HSE06 on r2SCAN geometries gives the 90° basal-plane Shockley partial in ZnO (P63mc) (b = 1/3⟨1-100⟩, line direction ⟨11-20⟩, slip plane (0001), lowest-energy core structure found, dislocation dipole array with core separation 15 Å) (remark: this method missed its lab check; the cell has little or no gap, so it may not be converged; an electronic state is unsure; bands overlap or are partly filled) a highest occupied electronic state of the two cores, referenced to the bulk valence band edge (bulk Eg = 2.54 eV) of 1.87 eV and an E_LUMO − E_VBM(bulk), lowest over both cores (bulk Eg = 2.54 eV) of 1.86 eV.

dielectric-dependent r2SCAN hybrid on r2SCAN geometries predicts that the perfect screw dislocation in BAs (F-43m) (Burgers vector 1/2⟨110⟩, line along ⟨110⟩, core structure: glide set, reconstructed with a double period, dipole array with cores 17 Å apart) (remark: the same calculation in HSE06 missed its lab check) has a HOMO position above bulk Ev, bulk bandgap 1.9 eV of 0.13 eV and a lowest unoccupied state above the bulk valence band maximum, for a bulk band gap of 1.9 eV of 1.28 eV.

dielectric-dependent r2SCAN hybrid on r2SCAN geometries predicts that the c-type threading dislocation in GaN (P63mc) (b = [0001], u = [0001], lowest-energy core of those found, periodic array of dipoles, d_core–core = 18 Å) (remark: the same calculation in HSE06 missed its lab check) has a HOMO position above bulk Ev, bulk bandgap 3.7 eV of 1.11 eV and a lowest unoccupied state above the bulk valence band maximum, for a bulk band gap of 3.7 eV of 3.55 eV.

dielectric-dependent r2SCAN hybrid on r2SCAN geometries gives the sessile Lomer edge dislocation in Ge (Fd-3m) (Burgers vector 1/2⟨110⟩, line along ⟨110⟩, glide plane (001), core structure: 5/7 ring, dipole array with cores 20 Å apart) (remark: the same calculation in HSE06 missed its lab check; the cell has little or no gap, so it may not be converged; an electronic state is unsure; the crystal between the cell's cores is strongly sheared) a HOMO position above bulk Ev, bulk bandgap 0.59 eV of 0.03 eV and a lowest unoccupied state above the bulk valence band maximum, for a bulk band gap of 0.59 eV of 0.17 eV.

LAK on r2SCAN geometries predicts that the perfect screw dislocation in InAs (F-43m) (Burgers vector 1/2⟨110⟩, line along ⟨110⟩, core structure: glide set, reconstructed with a double period, dipole array with cores 21 Å apart) (remark: the same calculation in HSE06 missed its lab check) has a HOMO position above bulk Ev, bulk bandgap 0.26 eV of 0.08 eV and a lowest unoccupied state above the bulk valence band maximum, for a bulk band gap of 0.26 eV of 0.30 eV.

r2SCAN predicts that the Frank partial of vacancy type in C (Fd-3m) (Burgers vector 1/3⟨111⟩, line along ⟨110⟩, fault plane (111), lowest core structure found, dipole array with cores 11 Å apart) (remark: the same calculation in HSE06 missed its lab check) has a HOMO position above bulk Ev, bulk bandgap 4.38 eV of -0.06 eV and a lowest unoccupied state above the bulk valence band maximum, for a bulk band gap of 4.38 eV of 3.29 eV.

HSE06 on r2SCAN geometries gives 90° Shockley partials in InP (F-43m) (Burgers vector 1/6⟨112⟩, line along ⟨110⟩, glide plane (111), core structure: glide set, with the single-period reconstruction, dipole array with cores 20 Å apart) (remark: this method missed its lab check) a highest occupied electronic state of the two cores, referenced to the bulk valence band edge (bulk Eg = 1.36 eV) of 0.61 eV and an E_LUMO − E_VBM(bulk), lowest over both cores (bulk Eg = 1.36 eV) of 1.29 eV.

HSE06 on r2SCAN geometries predicts that 90° Shockley partials in GaAs (F-43m) (Burgers vector 1/6⟨112⟩, line along ⟨110⟩, glide plane (111), core structure: glide set, with the double-period reconstruction, dipole array with cores 20 Å apart) (remark: this method missed its lab check) has a highest occupied electronic state of the two cores, referenced to the bulk valence band edge (bulk Eg = 1.36 eV) of 0.24 eV and an E_LUMO − E_VBM(bulk), lowest over both cores (bulk Eg = 1.36 eV) of 1.20 eV.

r2SCAN gives the 60° perfect dislocation in Si (Fd-3m) (Burgers vector 1/2⟨110⟩, line along ⟨110⟩, glide plane (111), core structure: glide set, with a 5/7 ring and its core atoms paired along the line, dipole array with cores 18 Å apart) (remark: the same calculation in HSE06 missed its lab check) a HOMO position above bulk Ev, bulk bandgap 0.77 eV of 0.20 eV and a lowest unoccupied state above the bulk valence band maximum, for a bulk band gap of 0.77 eV of 0.34 eV.

LAK on r2SCAN geometries predicts that the threading dislocation with b = 1/3⟨11-23⟩ (mixed type) in InN (P63mc) (b = 1/3⟨11-23⟩, line direction [0001], slip plane (1-100), lowest-energy core found, dislocation dipole with 19 Å core separation) (remark: the same calculation in HSE06 missed its lab check; the cell has little or no gap, so it may not be converged; bands overlap or are partly filled) has a highest occupied electronic state of the two cores, referenced to the bulk valence band edge (bulk Eg = 0.23 eV) of 0.32 eV and an E_LUMO − E_VBM(bulk), lowest over both cores (bulk Eg = 0.23 eV) of 0.30 eV.

r2SCAN predicts that the 60° perfect dislocation in AlP (F-43m) (Burgers vector 1/2⟨110⟩, line along ⟨110⟩, glide plane (111), core structure: shuffle set, with a fivefold column, dipole array with cores 18 Å apart) (remark: the same calculation in HSE06 missed its lab check) has a highest occupied electronic state of the two cores, referenced to the bulk valence band edge (bulk Eg = 1.92 eV) of 0.86 eV and an E_LUMO − E_VBM(bulk), lowest over both cores (bulk Eg = 1.92 eV) of 1.00 eV.

HSE06 on r2SCAN geometries gives 90° Shockley partials in GaSb (F-43m) (Burgers vector 1/6⟨112⟩, line along ⟨110⟩, glide plane (111), core structure: glide set, with the single-period reconstruction, dipole array with cores 21 Å apart) (remark: this method missed its lab check; the cell has little or no gap, so it may not be converged; an electronic state is unsure) a highest occupied electronic state of the two cores, referenced to the bulk valence band edge (bulk Eg = 0.78 eV) of 0.04 eV and an E_LUMO − E_VBM(bulk), lowest over both cores (bulk Eg = 0.78 eV) of 0.09 eV.

dielectric-dependent r2SCAN hybrid on r2SCAN geometries gives the non-dissociated screw dislocation in SiC (F-43m) (Burgers vector 1/2⟨110⟩, line along ⟨110⟩, core structure: shuffle set, in the middle of a six-membered ring, dipole array with cores 15 Å apart) (remark: the same calculation in HSE06 missed its lab check) a HOMO position above bulk Ev, bulk bandgap 2.6 eV of 0.31 eV and a lowest unoccupied state above the bulk valence band maximum, for a bulk band gap of 2.6 eV of 2.54 eV.

dielectric-dependent r2SCAN hybrid on r2SCAN geometries gives the extrinsic Frank partial in CdTe (F-43m) (1/3⟨111⟩ partial dislocation, line along ⟨110⟩, fault in the (111) plane, core configuration of lowest energy found, periodic dipoles with 24 Å between cores) (remark: the same calculation in HSE06 missed its lab check) a highest occupied electronic state of the two cores, referenced to the bulk valence band edge (bulk Eg = 1.82 eV) of 0.30 eV and an E_LUMO − E_VBM(bulk), lowest over both cores (bulk Eg = 1.82 eV) of 1.77 eV.

r2SCAN gives the sessile Lomer edge dislocation in ZnS (F-43m) (1/2⟨110⟩(001) slip system, line along ⟨110⟩, most stable core structure found, dipole array with a core–core distance of 19 Å) (remark: the same calculation in HSE06 missed its lab check; the crystal between the cell's cores is strongly sheared) a highest occupied electronic state of the two cores, referenced to the bulk valence band edge (bulk Eg = 2.71 eV) of 1.12 eV and an E_LUMO − E_VBM(bulk), lowest over both cores (bulk Eg = 2.71 eV) of 2.13 eV.

dielectric-dependent r2SCAN hybrid on r2SCAN geometries gives the sessile Lomer edge dislocation in GaP (F-43m) (Burgers vector 1/2⟨110⟩, line along ⟨110⟩, glide plane (001), core structure: 5/7 ring, dipole array with cores 19 Å apart) (remark: the same calculation in HSE06 missed its lab check; the crystal between the cell's cores is strongly sheared) a highest occupied electronic state of the two cores, referenced to the bulk valence band edge (bulk Eg = 2.35 eV) of 0.36 eV and an E_LUMO − E_VBM(bulk), lowest over both cores (bulk Eg = 2.35 eV) of 1.66 eV.

dielectric-dependent r2SCAN hybrid on r2SCAN geometries predicts that the 30° Shockley partial in BP (F-43m) (Burgers vector 1/6⟨112⟩, line along ⟨110⟩, glide plane (111), core structure: glide set, with its core atoms paired along the line, dipole array with cores 15 Å apart) (remark: the same calculation in HSE06 missed its lab check) has a highest occupied electronic state of the two cores, referenced to the bulk valence band edge (bulk Eg = 2.0 eV) of 0.15 eV and an E_LUMO − E_VBM(bulk), lowest over both cores (bulk Eg = 2.0 eV) of 1.71 eV.

r2SCAN gives the non-dissociated screw dislocation in ZnSe (F-43m) (Burgers vector 1/2⟨110⟩, line along ⟨110⟩, core structure: shuffle set, in the middle of a six-membered ring, dipole array with cores 20 Å apart) (remark: the same calculation in HSE06 missed its lab check) a HOMO position above bulk Ev, bulk bandgap 1.88 eV of 0.13 eV and a lowest unoccupied state above the bulk valence band maximum, for a bulk band gap of 1.88 eV of 1.72 eV.